When ordered IrTe$_{1.5}$Se$_{1.5}$ [R$\bar{3}$, #148] is calculated with r2SCAN+rVV10, the cell volume per atom is 24.4 A^3/atom.

When Si$_{39}$C$_{41}$ [I$\bar{4}$, #82] (ion: Cu, by: interstitial, directions: 1) is calculated with a learned potential (on structures that it relaxed and DFT didn't), the copper interstitial migration energy along the most favorable pathway (machine-learning potential) is 2.15 eV.

When CaOs$_2$Ge$_2$ [I4/mmm, #139] is calculated with PBEsol, the net magnetization is 0.00 μB per atom.

We ran r2SCAN on Li$_{13}$MgScZr$_6$N$_{14}$ [P3, #143] and found that its E$_f$ is -1.30 eV/atom.

We ran r2SCAN on a neutral vacant Pt site in Pt$_3$Cd [Pm$\bar{3}$m, #221] and found that its net moment change per monovacancy (ΔM$_{vac}$) is 0.00 μ_B.

We ran r2SCAN+rVV10 on RbSnGeSiP3 [I4/m] and found that its ρ$_{calc}$ is 3.32 g/cm3, its E$_{compound}$ − E$_{competing}$ phases is 68 meV per atom and its atomization energy per atom is 3.67 eV/atom.

We ran HSE06 on BaSr$_2$GeI$_2$ [C2/m, #12] and found that its calculated energy band gap is 0.84 eV.

When Cu18O17(O2) [P1] is calculated with r2SCAN+U+rVV10, the calculated E$_g$ (direct) is 0.81 eV.

When a neutral vacant O site in c-diindium trioxide is calculated with r2SCAN, the net moment change per monovacancy (ΔM$_{vac}$) is 0.00 μ_B.

When NiGa$_3$ [P$\bar{3}$m1, #164] is calculated with r2SCAN, the shear modulus μ is 41 GPa and the Young's modulus is 106 GPa.

We ran r2SCAN on the (001) face of ordered ZrGe$_{0.5}$Si$_{0.5}$Te [P$\bar{4}$m2, #115] and found that its work function Φ is 4.81 eV.

When RuIr$_3$Sb$_3$Te$_2$S$_3$ [R3, #146] is calculated with r2SCAN+rVV10, the cell volume per atom is 19.5 A^3/atom.

When Na$_7$AgTe$_4$ [P$\bar{4}$3m, #215] is calculated with r2SCAN+rVV10, the shear modulus μ is 12 GPa and the Young's modulus is 32 GPa.

When interstitial H in wurtzite-stannite Cu$_2$HgSiS$_4$ is calculated with the study of a defect in HSE06 (with r2SCAN's lattice and size correction), the HSE06 defect acceptor level above the VBM is 1.27 eV, the HSE06 trap depth of the deepest defect level, relative to the nearest band edge is 0.43 eV, the HSE06 donor ionisation energy of interstitial hydrogen (level below E$_C$) is 0.43 eV and the formation energy of interstitial H⁺ at the valence band maximum (HSE06, relative to H$_2$ gas) is 0.73 eV.

When MgMn$_2$O$_3$ [P$\bar{3}$m1, #164] is calculated with r2SCAN+U, the incompressibility is 162 GPa.

When antimony-site tin in rhombohedral IrSbO3 [No. 148] is calculated with the study of a defect (r2SCAN+rVV10, against HSE06's band edges), the defect formation energy E$_f$ (E$_F$ at midgap, most favorable chemical potentials) is 0.73 eV.

When RaZn$_7$Sc$_{16}$O$_{32}$ [Cm, #8] is calculated with r2SCANh, the E$_f$ is -3.19 eV/atom.

When Na$_2$Si$_{25}$C$_{24}$H$_{15}$I [P1, #1] is calculated with HSE06, the calculated band gap including spin-orbit coupling is 3.19 eV.

When Al$_2$Si$_{34}$C$_{35}$O [Pmm2, #25] is calculated with derived from HSE06, and from the study of doping limits (r2SCAN, against HSE06's band edges), the width of the Fermi-level window between the doping limits is 0.85 eV.

When the (100) face of LuScCu$_4$ [F$\bar{4}$3m, #216] is calculated with BEEF-vdW, on RPBE's structures, the C adsorption energy (BEEF-vdW) is 1.92 eV.

We ran r2SCAN on Sc$_2$Mn$_3$Co [C2/m, #12] and found that its ρ$_{calc}$ is 5.61 g/cm3, its E$_{compound}$ − E$_{competing}$ phases is 26 meV per atom, its atomization energy per atom is 3.91 eV/atom and its total density of states (TDOS) at E$_F$ is 0.75 per eV per atom.

When Ni$_3$SiH [P4/mbm, #127] is calculated with r2SCAN, the net magnetization is 0.00 μB per atom.

When Sc$_8$Hf$_7$WN$_{16}$ [R$\bar{3}$m, #166] is calculated with r2SCAN, the incompressibility is 248 GPa.

We ran r2SCAN on TaCo4Ga3 [Pmmn] and found that its E$_f$ is -0.25 eV/atom.

When rhombohedral NaNbTe2 [No. 160] is calculated with r2SCAN+rVV10, the net magnetization is 0.00 μB per atom.

We ran r2SCAN+rVV10 on Cs$_4$Mg$_3$H$_{10}$ [I4/mmm, #139] and found that its shear modulus μ is 18 GPa and its Young's modulus is 45 GPa.

When HfPt$_8$ [I4/mmm, #139] is calculated with r2SCAN, the calculated energy band gap is 0.00 eV.

When LaYSn6 [Fm-3m] is calculated with r2SCAN, the shear modulus μ is 24 GPa and the Young's modulus is 64 GPa.

When L12 ZrIr$_3$ [Pm$\bar{3}$m, #221] is calculated with r2SCAN, the ρ$_{calc}$ is 17.92 g/cm3, the E$_{compound}$ − E$_{competing}$ phases is -129 meV per atom, the atomization energy per atom is 7.57 eV/atom and the total density of states (TDOS) at E$_F$ is 0.63 per eV per atom.

When the (0001) face of Gd$_4$Bi$_2$O$_9$ [P$\bar{3}$m1, #164] is calculated with r2SCAN, the γ$_{surf}$ is 0.31 J/m2.

We ran r2SCAN on the (111) face of Co$_2$MoAl [Fm$\bar{3}$m, #225] and found that its work function Φ is 4.53 eV.

When ordered FeGa$_{0.25}$Al$_{0.75}$ [Pmmm, #47] is calculated with r2SCAN, the largest local moment is 2.51 μ_B, the magnetization is 0.00 T and the abs(P(E$_F$)) is 0.00 %.